CsCuF4 (cesium copper fluoride) (#140); PBE0; atomic volume 21 Å³ per atom
Al2 As5 Ba2 Fe2 Li4 P1 (#25); DFT (r2SCAN); density ρ 4.50 g/cm^3; cohesive energy of the solid 3.64 eV/atom
Rh2ZrS5 (rhodium zirconium sulfide) (#167); r²SCAN+rVV10; atomic volume 18 Å³ per atom
InTiIrO5 (indium titanium iridium oxide) (#33); r²SCAN+U; ΔHf -2.0 eV/atom
FeCuC (iron copper carbide) (#156); DFT (r2SCAN); density ρ 7.43 g/cm^3; energy above the convex hull of competing phases 580 meV atom⁻¹; cohesive energy of the solid 4.81 eV/atom; electronic DOS g(EF) 0.17 per eV per atom
Li8 O13 S3(211) surface (#226); DFT (r2SCAN) (remark: perhaps lowered by a distortion); E_surf 0.3 J m-2
La3Cu2InO9 (lanthanum copper indium oxide) (#165), (10-14) facet; r²SCAN+U; E_surf 1.1 J m-2
Ga2O3 (Im-3m); DD-RSH-CAM with spin-orbit coupling; theoretical energy gap 4.6 eV; vs observed: Ga2O3 (monoclinic, C2/m): band gap = 4.9 eV
MnVO2 (manganese vanadium oxide) (#166); r²SCAN+U; atomic volume 10 Å³ per atom
intermetallic CoZn (#123); DFT (r2SCAN); magnetization M 0.0 Bohr magnetons per atom
Mn2MoO6 (manganese molybdenum oxide) (#2); r²SCAN+U; atomic volume 14 Å³ per atom
ScInSb2 (scandium indium antimonide) (#156); r²SCAN+rVV10; density ρ 5.65 g/cm^3; energy above the convex hull of competing phases 69 meV atom⁻¹; cohesive energy of the solid 3.71 eV/atom; electronic DOS g(EF) 0.16 per eV per atom
Ru3V2O10 (ruthenium vanadium oxide) (#136); r²SCAN+rVV10; ΔHf -1.8 eV/atom
manganese(IV) oxide(111) surface (#60); r²SCAN+U; E_surf 1.5 J m-2
intermetallic YCoIn2 (#51); DFT (r2SCAN); wavenumber of the lowest optical phonon at the Γ point -503 cm⁻¹; ω_max(Γ) without LO-TO splitting 294 cm⁻¹
Ba1 Bi3 Fe5 K2 Mn1 O15 (#59); DFT (r2SCAN); site magnetic moment (max.) 3.64 Bohr magnetons; magnetization 0.00 T; FM stabilisation energy against the most favourable competing order -321 meV per magnetic atom
In3AsS6 (P-1); r²SCAN+rVV10; density ρ 4.57 g/cm^3; energy above the convex hull of competing phases -1 meV atom⁻¹; cohesive energy of the solid 3.57 eV/atom
Co1 Ge1 S3 (#141); DFT (r2SCAN); shear modulus G 10 GPa; Young's modulus (Y) 26 GPa
SrAl2F8 (strontium aluminum fluoride) (#65); hybrid DFT (HSE06); theoretical minimum direct band gap 9.64 eV
BiInO2 (bismuth indium oxide) (#194), (10-10) facet; r²SCAN+rVV10; vacuum work function 3.9 eV
ordered Rb0.5K0.5S (#189); r²SCAN+rVV10; bulk elastic modulus 20 GPa
Nb2VS9 (niobium vanadium sulfide) (#11), (001) facet; r²SCAN+rVV10; E_surf 0.3 J m-2
Ti5FeSb3 (titanium iron antimonide) (#193); DFT (r2SCAN); energy above the convex hull of competing phases -1 meV atom⁻¹
TmCrGe (thulium chromium germanide) (#139); DFT (r2SCAN); ΔHf -0.6 eV/atom
Ni2Cr2Se5 (nickel chromium selenide) (#15); r²SCAN+rVV10; atomic volume 18 Å³ per atom
intermetallic LaCo4Ru (#65); DFT (PBEsol); shear modulus G 46 GPa; Young's modulus (Y) 125 GPa
K3Cu8Co2S8 (potassium copper cobalt sulfide) (#139); DFT (r2SCAN); atomic volume 18 Å³ per atom
V2Cr4Ga3N3 (vanadium chromium gallium nitride) (#107); DFT (r2SCAN); ΔHf -0.5 eV/atom
NaBaCr2F9 (sodium barium chromium fluoride) (#14); r²SCAN+U (remark: the magnetic order is undecided); site magnetic moment (max.) 2.37 Bohr magnetons; magnetization 0.00 T; FM stabilisation energy against the most favourable competing order -1 meV per magnetic atom
Ba3In2F12 (barium indium fluoride) (#127); DFT (r2SCAN); bulk elastic modulus 66 GPa
TiV2O4 (titanium vanadium oxide) (#74), (001) facet; r²SCAN+U (remark: may be polar); E_surf 1.3 J m-2
Cu2CoSe3 (copper cobalt selenide) (#9); HSE06+D3; theoretical energy gap 0.0 eV